loss of Br⁻ from MgClBr on gas-phase electron attachment to leave neutral MgCl; PBE0-D3(BJ)//ωB97X-D3(BJ) (remark: not checked against measurements); thermodynamic threshold energy at 0 K: 0.75 eV
gaseous SiCl3(PMe3), name: trichloro(trimethylphosphine)silicon; ωB97M-V//ωB97X-D3(BJ) (remark: not checked against measurements); adiabatic ionization energy (AIE): 4.78 eV
reaction Ir(EtCp)(CO)2* + H* → Ir(CO)2* + EtCpH* on Ir(111), EtCpH: 1-ethylcyclopentadiene; optB88-vdW//rev-vdW-DF2 (remark: this method puts whole depositions too far uphill); reaction energy for separately adsorbed reactants and products: 0.11 eV
a shorted capacitor of polar (Pca21) Hf0.5Zr0.5O2 (001) between Mo(110) electrodes, 8 cation planes thick, ordered alloy, bcc Mo strained to fit the film, abrupt single-domain model, polarization counted from cubic fluorite, with Y in place of all the outermost cations and 1/2 O removed for each outermost cation at its top interface, polarized away from the top interface; LDA on r2SCAN+rVV10 geometries (remark: not checked against measurements); out-of-plane electric field in the film (negative when opposite to the polarization): -8.8 MV/cm
a-InZnO (In:Zn = 1:3), Zn atom (neighbours O at 1.95, 1.97 and 2.03 Å; H at 1.64 Å; nearest metal Zn at 2.82 Å; 1.64 Å from the defect) at an O vacancy holding one H (charge -1; as H on metal; the missing O was bonded to 2 In and 2 Zn; nearest metals Zn at 1.8 Å, In at 2.0 Å, In at 2.3 Å, Zn at 2.4 Å and Zn at 3.3 Å); HSE06 on r2SCAN geometries (remark: such values missed their lab check; a learned potential made the glass; it may ionize in a larger cell; metals trap two of the electrons, and in HSE06 such forms are almost never as stable as charge +1); QCC C_Q for Zn-67: 18.4 MHz; electric field gradient asymmetry parameter: 0.65
amorphous In-Ga-Zn oxide (In:Ga:Zn = 1:1:2), O atom (bonded to 1 In, 1 Ga and 2 Zn at 1.91 to 2.15 Å) (the higher in coupling of 2 such), defect-free, quenched sample 4; HSE06 on r2SCAN geometries (remark: such values missed their lab check; a learned potential made the glass); ¹⁷O quadrupolar coupling constant C_Q: 2.60 MHz
bulk LaF₃ crystal (space group P-3c1), etch reaction LaF3(s) + CH3SH(g) → LaF2(SCH3)(g) + HF(g); ωB97M-V//r2SCAN+rVV10 (remark: only r2SCAN+rVV10 has a lab check's verdict); overall reaction energy per atom removed: 5.71 eV
gaseous YH, name: yttrium monohydride; ωB97X-D3(BJ); Hirshfeld charge on Y: 0.26 e; Hirshfeld charge on H: -0.26 e
gas-phase dissociative electron attachment e⁻ + GeMe3(StBu) → GeMe3⁻ + StBu; r2SCAN-D4//ωB97X-D3(BJ) (remark: not checked against measurements); thermodynamic threshold energy at 0 K: 2.11 eV
cleavage of an isolated Cr(OH)⁻ ion into Cr⁻ and neutral OH; ωB97M-V//ωB97X-D3(BJ) (remark: not checked against measurements); dissociation energy at 0 K: 3.84 eV
bare W(110) surface, bis(cyclopentadienyl)dimethylhafnium adsorbed on a full inhibitor layer of 3-hexyne (bound by hexyne → C6H9* + ½ H2; 3.4 per nm²), 1.48 nm² cell; transition-state theory on r2SCAN+rVV10 (remark: not checked against measurements; with estimated vibrations); Arrhenius parameter E_a of molecular desorption at 250 °C: 0.52 eV; log10 of the prefactor of molecular desorption in s⁻¹ at 250 °C: 17.8; decadic logarithm of the molecular desorption rate constant in s⁻¹ at 150 °C: 11.6; decadic logarithm of the molecular desorption rate constant in s⁻¹ at 250 °C: 12.8
wurtzite aluminum nitride (space group P6₃mc), Cr_{Al}, charge +1, 2 unpaired electrons, no free-carrier scattering, averaged over directions; HSE06 (partly with r2SCAN force constants) + T-matrix and Boltzmann transport (remark: the same calculation in r2SCAN missed its lab check on dopants that give free carriers; the defect's scattering is probably a little low; leaves out scattering by the defect's spin or reorientation); number density of defects degrading the 300 K lattice thermal conductivity by 10%: 1.3e+19 cm^-3; number density of defects degrading the 300 K lattice thermal conductivity by 50%: 2.1e+20 cm^-3
reaction of adsorbed cyclo[C(CHCH₃)CHCHCHCHCH] with adsorbed O to adsorbed cyclo[C(CHCH₂)CHCHCHCHCH] and OH on Mo(111); rev-vdW-DF2 (remark: this method missed its lab check); E_TS − E_IS, with the reactants adsorbed separately as the initial state: 0.79 eV
gaseous WO(NH2), name: amidooxotungsten; ωB97X-D3(BJ); tungsten–oxygen distance: 1.696 Å; tungsten–nitrogen distance: 1.969 Å; bond angle ∠(N–W–O): 134 deg
elementary step SiClF₃* + * → SiF₃* + Cl* on NbSi₂(10-12) with Si termination; optB88-vdW//rev-vdW-DF2 (remark: the same calculation in rev-vdW-DF2 missed its lab check); activation energy (E_a) relative to the adsorbed reactant state: 0.49 eV; transition-state energy relative to the gas-phase reactant: 0.13 eV
gaseous Zn(OH), name: hydroxozinc; binary-encounter-Bethe (BEB) theory on Hartree-Fock orbitals with an ωB97M-V threshold (remark: not checked against measurements); total electron ionization cross section at 10 eV: 0.161 Å²; total electron ionization cross section at 12 eV: 0.404 Å²; total electron ionization cross section at 15 eV: 0.988 Å²; total electron ionization cross section at 20 eV: 1.91 Å²; total electron ionization cross section at 30 eV: 3.23 Å²; total electron ionization cross section at 50 eV: 4.43 Å²
baddeleyite-type hafnium oxide, indium interstitial migration, path: the lowest for long-range travel within one plane, charge +1; PBEsol (remark: a rival form or path lies close; not checked against measurements); lowest eigenvalue of the saddle-point elastic dipole tensor relative to the orientation-averaged ground state (positive for lattice expansion): -1.6 eV; intermediate principal component of the activation elastic dipole, saddle point minus orientation-averaged ground state (positive if it expands the crystal): 10.0 eV; ΔP_max, largest principal elastic dipole of the transition state after subtracting the orientation-averaged ground-state dipole (positive for dilatation of the crystal): 12.0 eV
amorphous 2:1:1 indium-gallium-zinc oxide, O atom (bonded to 1 In and 3 Zn; to 1 In, 1 Ga and 2 Zn without the defect; 3.02 Å from the defect) at an O vacancy holding one H (charge +1; as H on metal; the missing O was bonded to 1 In, 1 Ga and 1 Zn; nearest metals Zn at 1.7 Å, In at 2.1 Å, Ga at 2.5 Å, Ga at 3.0 Å and Zn at 3.6 Å); r2SCAN (remark: such values missed their lab check; a learned potential made the glass; includes a lasting rearrangement of the glass); ¹⁷O quadrupolar coupling constant C_Q: 3.49 MHz; electric field gradient asymmetry parameter: 0.75
amorphous InGaZnO4, In atom (bonded to 5 O; 3.81 Å from the defect) at an O vacancy holding one H (charge -1; as H on metal; the missing O was bonded to 1 In, 1 Ga and 1 Zn; nearest metals In at 1.5 Å, Ga at 1.6 Å, Ga at 2.6 Å, Ga at 3.5 Å and Ga at 3.6 Å); r2SCAN (remark: such values missed their lab check, which had only other elements; a learned potential made the glass; the structure isn't a minimum in HSE06; metals trap two of the electrons, and in HSE06 such forms are almost never as stable as charge +1); ¹¹⁵In quadrupolar coupling constant C_Q: 272 MHz; electric field gradient asymmetry parameter: 0.41
B-tantalum pentoxide, Ge_{Ta}; r2SCAN with HSE06 band edges (remark: a charge may not be stable; such peaks were too low in GaN; this method missed its lab check on levels); luminescence band maximum for radiative capture of an electron by the defect with charge 0: 2.96 eV
amorphous Ga2O3, Ga atom (bonded to 4 O at 1.80 to 1.89 Å) (the lower in coupling of 2 such), defect-free, quenched sample 3; r2SCAN with semicore states (remark: such values missed their lab check; a learned potential made the glass); ⁷¹Ga NMR quadrupolar coupling parameter C_Q: -20.6 MHz
an O vacancy near the interface of HfO2/SiO2 on Si(001), 2.1 Å into the amorphous SiO2 from interface 3, the second interface of SiO2 with HfO2, total charge 0, reaction: Si-Si + H2 → Si-H + H-Si; RPBE (remark: one path at one site in one model; not checked against measurements); forward activation energy: 1.65 eV; E_a,rev: 3.05 eV; energy difference between final and initial states, E_f − E_i: -1.39 eV
Rb₂Zn₅Sb₄ (space group Cmcm), r2SCAN structure, axes b < a < c; LAK (remark: without dispersion, so weakly bound layers or chains may lie too far apart; its Fermi surface is small, so slight doping could change this greatly; it has a gap, or nearly one, in some functional, so may be no metal); (ρ₀λ)_a, constant mean free path: 968 ×10⁻¹⁶ Ω m²; ρ₀λ product along b (constant mean free path approximation): 2120 ×10⁻¹⁶ Ω m²; ρ₀λ product along c (constant mean free path approximation): 1610 ×10⁻¹⁶ Ω m²; resistivity × mean free path (constant MFP, based on direction-averaged conductivity): 1410 ×10⁻¹⁶ Ω m²
gaseous Mg(OH)2, name: dihydroxomagnesium; PBE0-D3(BJ)//ωB97X-D3(BJ) (remark: not checked against measurements); vertical ionization potential: 10.15 eV; adiabatic ionization energy (AIE): 10.12 eV; adiabatic electron affinity (AEA): 0.44 eV; vertical detachment energy of the anion: 0.95 eV
one added water molecule (whole or as two hydroxyls) in amorphous In-Ga oxide (In:Ga = 2:1), at a site beside a void where it rests at charge 0 as a whole molecule, with O bonded to In at 2.39 Å; HSE06 (remark: a learned potential made the glass; not checked against measurements, and a related check on crystals missed; one site in one model); relative energy of the two-OH form (intact molecule taken as zero): 0.02 eV
the aqueous conversion of [Cr(HO2)(OH)(H2O)4]⁺ (octahedral, quartet, ligand bound by 1 O, protonated at O) to [Cr(O2)(H2O)4]⁺ (octahedral, quartet, ligand bound by 2 O), balanced by liquid water; ligand, in any protonation state: peroxide; LC-ωPBE-D3(BJ)/SMD//B3LYP-D4 with no outer waters (remark: not checked against measurements); standard Gibbs free energy change at 25 °C: -0.1 kJ/mol
amorphous In-Ga-Zn oxide (In:Ga:Zn = 3:1:1), In atom (bonded to 5 O at 2.09 to 2.24 Å), defect-free, quenched sample 2; r2SCAN with semicore states (remark: such values missed their lab check, which had only other elements; a learned potential made the glass); ¹¹⁵In quadrupolar coupling constant C_Q: 292 MHz
sulfur on the nitrogen site in freestanding monolayer h-BN; HSE06; stable charge state at midgap Fermi level: 1 e; q_max (stable charge states): 1 e; smallest stable q (signed): -1 e
α-cristobalite SiO₂ (101) with silanol number α_OH = 4.9 nm⁻² (single silanols), C atom (in C3H7Cl2HfO; bonded to H, O and 2 C) of the adsorbed product of the step O-HfCl3* + iPrOH → O-HfCl2(OiPr)* + HCl (earlier: HfCl4 binds at O-H and loses Cl as HCl), coverage 0.61 per nm²; HSE06 ΔSCF on r2SCAN+rVV10 geometries (remark: its lab check passed, but had no case like this; the product may have lower forms); carbon 1s ionisation energy referred to the adsorbate-free surface's vacuum level after calibration against a single measured line: 292.00 eV
otherwise hydrogen-terminated Si(001) 2x1 surface, reaction SiH3Cl(g) → SiH2Cl* + H* (dissociative adsorption) at the two atoms of one dimer (bare Si and bare Si), 2.36 nm² cell; HSE06-D3(BJ)//r2SCAN+rVV10 with a CCSD(T) cluster correction (remark: not checked against measurements); E_ads before reaction (negative = bound): -0.34 eV; reaction energy relative to the separated reactants: -2.43 eV
amorphous Ga-Zn oxide (Ga:Zn = 1:5), Zn atom (neighbours O at 1.93, 1.99, 2.02 and 2.05 Å; nearest metal Zn at 2.96 Å; 2.33 Å from the defect) at interstitial H (charge +1; as a hydroxyl; nearest metals Zn at 2.3 Å, Zn at 2.4 Å, Zn at 2.5 Å, Zn at 2.7 Å and Zn at 2.7 Å); r2SCAN (remark: not checked against measurements; a learned potential made the glass; includes a lasting rearrangement of the glass; without the cell's charged background, about 0.2 eV higher per unit of positive charge; with the core hole its sign may differ); Zn 1s XPS binding energy shift (initial-state approximation) referenced to the mean of all Zn sites in the defect-free film: 0.36 eV; Zn 1s binding energy shift without final-state effects, relative to the same atom in the absence of the defect: 0.37 eV
oxygen vacancy with incorporated fluorine near the interface between amorphous HfO₂ and the amorphous InGaZn₄O₇ beneath it, 0.6 Å into the amorphous InGaZn4O7 from interface 1; HISS (remark: one site in one model; shallow levels aren't counted); only stable charge state within the gap of amorphous InGaZn₄O₇: 1 e